DFT results

## unsupported 8-cation-layer (110) slab cleaved from ferroelectric o-ZrO₂ (Pca21), polar axis c, with 4 H2O taken up on each face per 37 Å² cell
r²SCAN+rVV10 results
remark: not checked against measurements
average metal–OH bond length of surface μ_3-OH: 2.28 Å
average Bader charge per surface OH group with 3 cation neighbors: -0.70 e
mean Bader charge on H₂O at the surface with no bonds to cations: 0.00 e
average M–H₂O bond length for surface H₂O coordinated to 1 cation: 2.26 Å
mean net Bader charge of H₂O attached to 1 cation at the surface: -0.01 e